formula	space group	system	method	remark	result	observed
oxide argyrodite Li6PO5Br	-	-	PBE0-1/3	-	calculated largest gap near E_F 8.574 eV; calculated E_gap (HOMO-LUMO) 8.574 eV	-
Ba3FeSn2O9	P-3m1	strontium-for-barium substitution (Sr(Ba)) (site 2 of 2), 1 in 9	HSE06	-	M_tot per cell 12 Bohr magnetons; largest on-site spin moment 3.764 Bohr magnetons	-
D019 MoIr3	-	-	r2SCAN+rVV10	-	average DOS within approximately ±0.4 eV of the Fermi level 0.595 states/eV per atom	-
CdZn5Te6	Cm	-	PET-MAD-S 1.6 (machine-learned potential)	-	bulk modulus B_0 45 GPa	-
Cd3Zn2SeTe4	I-4m2	-	LDA	doubtful: it includes the strain energy of another functional's geometry	formation energy -0.29 eV/atom	-
BaRhGe3	I4mm	(100) surface, 6.8 Å film	HSE06	-	electron work function 3.49 eV	-
GaP (001) surface	P4_2/mnm	7.7 Å film	LDA	-	IP 5.72 eV	GaP (F-43m): ionisation energy = 5.83 eV (photothreshold)
SrHOBr (11-20) surface	P6_3mc	10.4 Å film	HISS	-	calculated lowest direct bandgap 6.022 eV	-
Be2GeSiAs3P	P1	-	r2SCAN	-	atomic volume 18.8 Å^3/atom	-
Sr2AuCu (010) surface	P2_1/m	8.9 Å film	r2SCAN+SOC	-	average DOS within approximately ±0.2 eV of the Fermi level 0.460 states/eV per atom	-
YAlSi	P31m	-	WC	-	average DOS within approximately ±0.4 eV of the Fermi level 0.417 states/eV per atom	-
BaMnWO6	P312	(11-20) surface, 5.1 Å film	HSE06	-	CBM depth below vacuum 4.50 eV	-